Mg6Zn2BN in P4/mmm by GGA-PBE => average DOS within approximately ±0.2 eV of the Fermi level 0.420 states/eV per atom, shear modulus (VRH average) 30.86 GPa, VRH Young's modulus 78.36 GPa, c11 115.9 GPa, c12 22.04 GPa, c13 29.50 GPa
Zr2NbN3 in I4/mmm, uniaxial strain ∥ [001]: +1.5%, transverse dimensions constant by vdW-DF2 => average DOS within approximately ±0.2 eV of the Fermi level 0.412 states/eV per atom
NaY2ScS4 in C2/m by r2SCAN meta-GGA (remark: doubtful: the average over energy may be far from the value at the Fermi level itself, and can even change the other way) => average DOS within approximately ±0.2 eV of the Fermi level 0.339 states/eV per atom
ZrTiMo2Si4 in Pmm2, uniaxial strain ∥ [001]: +2%, transverse dimensions constant by r2SCAN meta-GGA => average DOS within approximately ±0.2 eV of the Fermi level 0.547 states/eV per atom, E_strained − E_unstrained 3.721 meV/atom, uniaxial normal stress (compression negative) 3.870 GPa
Ga2NAs in R3m by GGA-PBEsol => average DOS within approximately ±0.2 eV of the Fermi level 0.127 states/eV per atom
PdNi3Ge2Si2 in Pm by r2SCAN meta-GGA => average DOS within approximately ±0.2 eV of the Fermi level 0.271 states/eV per atom
Heusler Cu2CoSn by GGA-PBEsol => average DOS within approximately ±0.2 eV of the Fermi level 0.785 states/eV per atom, Fermi-surface average of vF 3.882 10⁵ m/s, DOS spin polarization near EF -41.42 %, largest atomic spin magnetic moment 0.802 μ_B
Os3Ga in Fm-3m by vdW-DF-C09 => average DOS within approximately ±0.2 eV of the Fermi level 1.006 states/eV per atom, Fermi-surface average of vF 2.914 10⁵ m/s